We ran DFT-PBEsol on randomly placed Al atoms on Ti sites in TiN (titanium mononitride) in Fm-3m, cubic (12.0 per 100 lattice sites, or 24% of the Ti sites) and found that its root-mean-square displacement of atoms from their ideal lattice positions is 0.06 Å and its largest principal strain against the perfect crystal at equal volume (in any cell, uncertain by up to 2 points) is 0.2 %.

When randomly placed interstitial C atoms in Rh in Fm-3m (5.8 per 100 lattice sites) is calculated with DFT-PBEsol, the root-mean-square displacement of atoms from their ideal lattice positions is 0.07 Å, the largest principal strain against the perfect crystal at equal volume (in any cell, uncertain by up to 2 points) is 0.1 % and the average CN (interstitial–Rh) is 6.

When randomly placed Au vacancies in AuAl2 in Fm-3m (5.8 per 100 lattice sites, or 17% of the Au sites) is calculated with DFT-PBEsol (remark: many defects may have changed form on relaxing), the root-mean-square displacement of atoms from their ideal lattice positions is 0.20 Å and the largest principal strain against the perfect crystal at equal volume (in any cell, uncertain by up to 2 points) is 1.2 %.

When randomly placed Al vacancies in Ni5Al3 in Cmmm (6.2 per 100 lattice sites, or 17% of the Al sites) is calculated with DFT-PBEsol, the root-mean-square displacement of atoms from their ideal lattice positions is 0.17 Å and the largest principal strain against the perfect crystal at equal volume (in any cell, uncertain by up to 2 points) is 1.3 %.

When antisite disorder in Pd2Si (palladium silicide) in P-62m, hexagonal (long-range order parameter 0.50, where 1 is ordered and 0 random) is calculated with DFT-PBEsol (remark: part may come from the host's own distortion; the lattice partly rebuilt itself on relaxing; a cell changed shape, which a film might not allow), the root-mean-square displacement of atoms from their ideal lattice positions is 1.09 Å and the largest principal strain against the perfect crystal at equal volume (in any cell, uncertain by up to 2 points) is 10.4 %.

We ran DFT-PBEsol on randomly placed Ni atoms on Al sites in NiAl (nickel monoaluminide) in Pm-3m, cubic (2.8 per 100 lattice sites, or 6% of the Al sites) and found that its root-mean-square displacement of atoms from their ideal lattice positions is 0.04 Å and its largest principal strain against the perfect crystal at equal volume (in any cell, uncertain by up to 2 points) is 0.4 %.

We ran DFT-PBEsol on randomly placed Al atoms on Pt sites in PtAl in P213, cubic (6.2 per 100 lattice sites, or 12% of the Pt sites) and found that its root-mean-square displacement of atoms from their ideal lattice positions is 0.16 Å and its largest principal strain against the perfect crystal at equal volume (in any cell, uncertain by up to 2 points) is 0.5 %.

When randomly placed interstitial B atoms in Al in Fm-3m (12.0 per 100 lattice sites) is calculated with DFT-PBEsol, the root-mean-square displacement of atoms from their ideal lattice positions is 0.17 Å, the largest principal strain against the perfect crystal at equal volume (in any cell, uncertain by up to 2 points) is 1.2 % and the average CN (interstitial–Al) is 6.

When randomly placed interstitial N atoms in CoSi (cobalt monosilicide) in P213, cubic (6.2 per 100 lattice sites) is calculated with DFT-PBEsol, the root-mean-square displacement of atoms from their ideal lattice positions is 0.18 Å, the largest principal strain against the perfect crystal at equal volume (in any cell, uncertain by up to 2 points) is 1.1 %, the average CN (interstitial–Si) is 2.1 and the average CN (interstitial–Co) is 2.5.

We ran DFT-PBEsol on randomly placed Si atoms on Mo sites in Mo3Si in Pm-3n (12.0 per 100 lattice sites, or 16% of the Mo sites) and found that its root-mean-square displacement of atoms from their ideal lattice positions is 0.15 Å and its largest principal strain against the perfect crystal at equal volume (in any cell, uncertain by up to 2 points) is 1.0 %.

We ran DFT-PBEsol on randomly placed O atoms on C sites in TaC (tantalum monocarbide) in Fm-3m, cubic (5.8 per 100 lattice sites, or 12% of the C sites) and found that its root-mean-square displacement of atoms from their ideal lattice positions is 0.09 Å and its largest principal strain against the perfect crystal at equal volume (in any cell, uncertain by up to 2 points) is 0.2 %.

We ran DFT-PBEsol on randomly placed interstitial N atoms in RuAl (ruthenium aluminide) in Pm-3m, cubic (2.8 per 100 lattice sites) and found that its root-mean-square displacement of atoms from their ideal lattice positions is 0.09 Å, its largest principal strain against the perfect crystal at equal volume (in any cell, uncertain by up to 2 points) is 0.9 %, its average CN (interstitial–Al) is 2 and its average CN (interstitial–Ru) is 4.